At the r²SCAN+rVV10//rev-vdW-DF2 level, CH3NHCHCH on the Co/Si-terminated (100) surface of CoSi (remark: the same calculation in rev-vdW-DF2 missed its lab check; the slab's lower magnetic state isn't used) shows a formation energy taking CH4(g), NH3(g) and H2(g) as reference states of 2.88 eV. At the ωB97M-V without VV10//ωB97X-D3(BJ) level, gaseous FeF2(CO)2 (name: dicarbonyldifluoroiron) (remark: not checked against measurements) shows a mean static electronic polarizability ⟨α⟩ of 7.91 Å³.